Calculated properties

Calculations on Co on the Ti sublattice at the (011) twin in C54 TiSi$_{2}$ (solute density 0.88 per nm², axis labels chosen so that a < b < c) with r2SCAN meta-GGA (remark: the solute's site lies off the boundary plane) yield a shortest Co-Si distance of 2.41 Å, a Bader charge of the Co solute of -0.21 e and an expansion normal to the boundary, relative to the clean one of -0.02 Å.
With r2SCAN meta-GGA, we obtain for Co substituting for Mo at the (112)[1-10] symmetric tilt grain boundary in C11b MoSi2 (1.22 solute atoms per nm²) a shortest Co-Si distance of 2.33 Å, a Bader charge of the Co solute of -0.33 e and an expansion normal to the boundary, relative to the clean one of -0.02 Å.